First-principles data

r²SCAN+rVV10 predicts that S-for-anion substituted Pca21 ZrO2, 1.56% of the anion sites (σ = 0, Zr32O63S cell, uniform +P → tetragonal → −P switching) has a mean travel of the anions relative to the cations of 0.609 Å and an effective charge of an anion over its travel of -1.96 e. r²SCAN+rVV10 predicts that HfO2:(Al,Nb) in the polar Pca2₁ phase, on 6.25% and 6.25% of cation sites respectively (biaxially strained (-2%) (001) film, single Hf28Al2Nb2O64 SQS, coherent polarization reversal through the tetragonal structure) (remark: the tetragonal structure is distorted) has a mean travel of the anions relative to the cations of 0.559 Å and an effective charge of an anion over its travel of -2.04 e. r²SCAN+rVV10 predicts that w-ZnO with 8.33% S on the anion sublattice (zero stress, Zn48O44S4 supercell, homogeneous polarization switching via the layered hexagonal phase) has a mean travel of the anions relative to the cations of 1.279 Å and an effective charge of an anion over its travel of -1.98 e. r²SCAN+rVV10 predicts that Pca2₁ ZrO2 with 6.25% In on cation sites, compensated by vacancies on 1.56% of O sites ((001) epitaxial film, biaxial strain of +2%, alloy modelled by one Zr30In2O63 SQS, spatially uniform switching where the spacer layers turn polar and the polar layers turn into spacers) has a mean travel of the anions relative to the cations of 0.506 Å and an effective charge of an anion over its travel of -1.88 e. r²SCAN+rVV10 gives Pca2₁ Hf0.25Zr0.75O2 with 3.12% Ca on cation sites, compensated by vacancies on 1.56% of O sites (0 GPa, one Zr24Hf7CaO63 quasirandom supercell, spatially uniform +P to −P switching, tetragonal pathway) a mean travel of the anions relative to the cations of 0.530 Å and an effective charge of an anion over its travel of -1.97 e. r²SCAN+rVV10 gives wurtzite-type AlN containing Si at 6.25% of cation sites and charge-balancing cation vacancies at 2.08% of cation sites ((0001) film, -1% biaxial strain, Al44Si3N48 SQS cell, homogeneous polarization switching via the h-BN-like structure) a mean travel of the anions relative to the cations of 1.213 Å and an effective charge of an anion over its travel of -2.95 e. r²SCAN+rVV10 predicts that polar orthorhombic (Pca21) HfO2 with Sr on 6.25% of the cation sites and Ta on 12.5% of the cation sites (stress-free, one quasi-random Hf26Ta4Sr2O64 cell, uniform polarization reversal with the polar and spacer layers swapping roles) has a mean travel of the anions relative to the cations of 0.539 Å and an effective charge of an anion over its travel of -1.97 e. r²SCAN+rVV10 predicts that HfO2:(Si,Ti) in the polar Pca2₁ phase, on 3.12% and 3.12% of cation sites respectively (0 GPa, one Hf30SiTiO64 quasirandom supercell, spatially uniform +P to −P switching, tetragonal pathway) (remark: the tetragonal structure is distorted) has a mean travel of the anions relative to the cations of 0.526 Å and an effective charge of an anion over its travel of -1.94 e.